PdAu12In6 (R-3), (0001) surface, 8.0 Å film; r2SCAN+SOC; theoretical band gap 0.00 eV
MoTiSe₄, arsenic on the selenium site (AsSe) (next to 1 Mo and 2 Ti) in a sheet, 6.25% As substitution; PBEsol; electronic DOS in a window of about ±0.4 eV centered on the Fermi energy 0.603 states/eV per atom
CrGdO₄ zircon(110) surface, film thickness 5.1 Å; PBEsol+SOC; work function φ 4.78 eV
TiNi3Al4 (I4/mmm), (100) surface, 7.7 Å film; r2SCAN; electronic DOS in a window of about ±0.2 eV centered on the Fermi energy 0.661 states/eV per atom; spin polarization around the Fermi energy 5.75 %; largest atomic spin magnetic moment 1.236 μ_B
AlCr₄V (P4/mmm); SevenNet-l3i5 (machine-learned potential); enthalpy of formation -0.07 eV/atom
Mo3Si4 (I4/mmm); MACE-MPA-0 (machine-learned potential); average volume per atom 13.8 Å^3/atom
Hf3RhCu2Al3 (P31m), Zn substituting for Al, 1 in 9; r2SCAN; energy of substitution 0.85 eV
MoY₆O₁₂ (R-3); HSE06; enthalpy of formation -3.40 eV/atom
MgF2 (Pbcn), (010) surface, 5.6 Å film; sX-LDA; theoretical band gap 8.71 eV; vs measured: bulk MgF2 (P42/mnm): band gap 12.0 eV
Al₃PAs₂ (Cmc2₁); HSE06; average volume per atom 22.0 Å^3/atom
ScPd4ZnIn2 (Immm); PBEsol; average volume per atom 16.3 Å^3/atom
Sc₄SbP₂S (Cmmm); HSE06; electronic DOS in a window of about ±0.4 eV centered on the Fermi energy 0.223 states/eV per atom; VRH shear modulus G 63.73 GPa; Hill-averaged Young's modulus 156.3 GPa; frequency of the highest optical mode at Γ in the computed cell 314.1 cm-1; mixing enthalpy with respect to Cmmm Sc₄Sb₃S and Cmmm Sc₄P₃S 62.41 meV per atom; ν_VRH 0.226
MgCuAgTiS4 (I-4); HSE06; average volume per atom 21.2 Å^3/atom
ZrLu₂O₅, (001) thin film, ≈11-Å-thick layer with the outermost Lu substituted by Y, indices in the ordered crystal's lattice basis; HSE12s+SOC; theoretical band gap 4.61 eV
RuTlF6 (R-3m), (11-20) surface, 11.5 Å film; optPBE-vdW; IP 7.93 eV
BiKSSe(11-20) surface (R3m), film thickness 4.2 Å; LDA (remark: doubtful: it includes the strain energy of another functional's geometry); surface formation energy 0.34 J/m2
NiFe₄(10-11) surface (R-3m), film thickness 4.2 Å; PBEsol; surface formation energy 2.97 J/m2
SnGe₃Pb₅C (R3m); HSE06; theoretical band gap 0.00 eV
Pb₂CGe (R3m), nitrogen on the carbon site (NC), 25% N substitution; PBEsol; electronic DOS in a window of about ±0.4 eV centered on the Fermi energy 0.333 states/eV per atom
Pb₇Se₃Te₄ (Cm), neutral selenium vacancy defect (VSe) (site 2 of 3), cell size N_atoms = 42; HSE06; theoretical largest eigenvalue gap in the neighborhood of the Fermi level 0.795 eV; theoretical E_LUMO − E_HOMO 0.795 eV
ZnTi₂N MAX phase, magnesium on the titanium site (MgTi), 1 in every 16 substituted; SevenNet-l3i5 (machine-learned potential); energy of substitution 1.64 eV
Na₃Rb₂Br₅(010) surface (C2/m), film thickness 4.5 Å; HSE06; mean NN distance 2.931 angstrom; geometric slab thickness excluding atomic radii 3.346 angstrom; minimum interatomic distance 2.806 angstrom
Sn₃NiPd₂Sc₃ (P-62m), neutral antisite tin on the palladium sublattice (SnPd), 27-atom supercell, referenced to the pure elements; r2SCAN; formation energy 2.30 eV
Ga₂CuPt₄La(11-20) surface (R-3m), film thickness 10.6 Å; HSE06; work function φ 4.41 eV
PdNiIn2 (Fm-3m), neutral Ni-on-Pd antisite, 32-atom cell, from the pure elements; PBEsol; formation energy 0.73 eV
GaAl3P2As2 (P-4m2), neutral Al-on-As antisite, 32-atom cell; DD-RSH-CAM (remark: doubtful); M_tot per cell 0.000 μ_B
In₃MgCa₄ (R-3m), tin on the magnesium site (SnMg), 1 in every 4 substituted; r2SCAN; lattice constant a 5.448 angstrom; c-axis lattice parameter 26.69 angstrom; ⟨d⟩ from the doped site to its 14 NNs 3.562 angstrom; relative change in volume per atom -0.524 %
In₄Se₃S (P3m1), neutral indium vacancy defect (VIn) (site 4 of 4), 32-atom supercell, referenced to the pure elements; PET-OMat-S+D3(BJ) (machine-learned potential); formation energy 2.63 eV
Al₂GaPdLa, (100) thin film, t_film ≈ 9 Å, surface ∥ parent {100}_tet; PBEsol; work function φ 3.92 eV
CrSbSe₃ (Pnma), mercury on the antimony site (HgSb), 1 in every 8 substituted; r2SCAN; energy of substitution 1.32 eV
NbTiSi₄ (C2/m), tungsten on the niobium site (WNb), 16.7% W substitution; r2SCAN; electronic DOS in a window of about ±0.4 eV centered on the Fermi energy 0.392 states/eV per atom
SnSrS₃ (R-3), antimony on the tin site (SbSn), 1 in every 6 substituted; HSE06; lattice constant a 6.811 angstrom; c-axis lattice parameter 19.43 angstrom; ⟨d⟩ from the doped site to its 6 NNs 2.625 angstrom; relative change in volume per atom 0.664 %